Simulation summary

crystal	system	theory	remark	result
the reaction Co(iPr-amd)2* → Co(CH3CH(CH2)NC(CH3)NCH(CH3)CH3)(iPr-amd)* + H* on Co/Si-terminated CoSi(100) precovered with 0.6 iPr-amd per nm²	1.56 nm² cell, iPr-amd: N,N'-diisopropylacetamidinate	harmonic transition-state theory on rev-vdW-DF2	this method missed its lab check on clean surfaces' barriers; the barrier may be far too high, as the path may not begin at the reactant's lowest pose; may be too fast, as any rise to the separated fragments isn't counted	log10 of the reaction probability per collision from the gas (300 °C, if the layer doesn't block it) 0.0
SiH2I2* → SiH2I* + I* on Ni/Si-terminated NiSi(111) with 5.2 I per nm² already adsorbed	cell cross-section 1.16 nm^2	rev-vdW-DF2	the surface itself rearranges	I-Si distance in the transition state (breaking bond) 2.75 Å; magnitude of the transition state's imaginary frequency (rigid slab) 117 cm-1; net Bader charge on the adsorbate in the transition state -0.07 e; zero-point correction to the forward barrier -0.03 eV
aqueous [Pb(C2O4)(OH)(H2O)]⁻	distorted seesaw, singlet, ligand bound by 2 carboxyl O; ligand, in any protonation state: oxalate	ωB97M-V/SMD//B3LYP-D4 with no outer waters	-	Wiberg bond order from Pb to the ligand's carboxyl O 0.29; Wiberg bond order from Pb to hydroxide 0.57; Wiberg bond order from Pb to water 0.14
B3-type GaN with cation-site occupancies of 4.17% Sr and 4.17% Ti	0 GPa, Ga44Sr2Ti2N48 quasirandom supercell, single configuration	HSE06 on r2SCAN+rVV10 geometries	this method missed its lab check	computed band gap (counting any defect levels) 2.40 eV
Q³ α-cristobalite SiO2(101) surface (4.9 SiOH nm⁻²)	loss peak (mostly the O-H stretch of weakly hydrogen-bonded OH bonded to Si; the lower in wavenumber of 2 such) in the infrared difference spectrum (after less before, reacting groups only, field normal to the surface, 20 cm-1 line width) of the step O-SiMe3* + HfCl4 → O-HfCl3* + SiMe3Cl (earlier: SiMe3(NMe2) binds at O-H and loses NMe2 as HNMe2), supercell cross-section 1.6 nm²	r2SCAN+rVV10	such values missed their lab check in r2SCAN+rVV10; the product may have lower forms	harmonic wavenumber 3696 cm-1
initially bare InP(110), after adsorbing 2.7 Br per nm²	1.47 nm² cell	r2SCAN+rVV10	a rebuilt layer, which a real surface needn't reach; from a provisional projection	mean Br-In ICOHP (added Br bonded to 2 In) -3.42 eV; mean Br-In bond order ICOBI (added Br bonded to 2 In) 0.55
amorphous In-Zn oxide (In:Zn = 2:1)	13 O atoms (those within 4 Å of the defect) at interstitial H (charge -1; as H on metal; nearest metals Zn at 1.7 Å, In at 1.9 Å, Zn at 2.8 Å, Zn at 3.0 Å and Zn at 3.4 Å)	DFT-r2SCAN	not checked against measurements; a learned potential made the glass; usually not the lowest form at this charge; includes a lasting rearrangement of the glass; without the cell's charged background, about 0.2 eV higher per unit of positive charge	mean initial-state O 1s binding-energy shift (relative to the same atoms without the defect) -0.10 eV
Cl/Si(100)-(2×1) (1 ML, one Cl per dimer atom)	surface Cl atom (bonded to Ti of the adsorbate; 0.8 Å below the adsorbate-free surface's top heavy atom) beside reacted Ti(OMe)4 (turned into C4H12ClO4Ti (with Cl from the slab, on Si)), 0.85 nm⁻² coverage	r2SCAN on r2SCAN+rVV10 geometries	other products may be lower	Bader charge of Cl (ground state) -0.67 e; Bader charge of Cl (with the core hole, counting its charge) -0.03 e